At the BEEF-vdW on rescaled rev-vdW-DF2 geometries level, outward diffusion of B at the Si-terminated C54-TiSi2(111) surface (axes a < b < c, 1.5 B atoms/nm², from its most stable site 2.15 to 4.3 Å deep to that up to 2.15 Å deep) (remark: not checked against measurements; the clean surface is partly reconstructed) shows an overall energy barrier without zero-point correction of 1.08 eV.

At the r2SCAN level, O vacancy near the amorphous SiO2/amorphous InGaZnO4 interface (model 2) (6.6 Å into the amorphous InGaZnO4 from interface 1, total charge +2, reaction: H in the O vacancy + H on a nearby anion → the vacancy + H2) (remark: one path at one site in one model; the reactants have a lower arrangement; not checked against measurements) shows an Ea (forward) of 1.29 eV.

At the transition-state theory on rev-vdW-DF2//r2SCAN+rVV10 level, GeH4 adsorbed on pristine Ge(100) with tilted dimers in a p(2×2) arrangement (1.28 nm² of surface per supercell) (remark: this method missed its lab check on desorption) shows an Arrhenius activation energy of molecular desorption at 250 °C of 0.21 eV, a log10 k_des (k_des in s⁻¹) for desorption of the intact molecule at 150 °C of 12.1, a log10 k_des (k_des in s⁻¹) for desorption of the intact molecule at 250 °C of 12.6, a log10 k_des (k_des in s⁻¹) for desorption of the intact molecule at 350 °C of 12.9 and a log10 k_des (k_des in s⁻¹) for desorption of the intact molecule at 450 °C of 13.0.

At the r2SCAN level, the Al_Ni defect at the Σ9 (221)[1-10] symmetric tilt GB in CsCl-type NiAl (segregant areal density 4.06 nm^-2) (remark: a lower structure may exist) shows a minimum Al-Ni internuclear distance of 2.33 angstrom, a shortest Al-Al contact of 2.57 angstrom and an increase in normal expansion over the pure, solute-free grain boundary of 0.23 angstrom.